First-principles data

Task: estimate the r²SCAN+U result for rhombohedral CuIrO2 (R-3m).
Answer: enthalpy of formation -0.65 eV atom⁻¹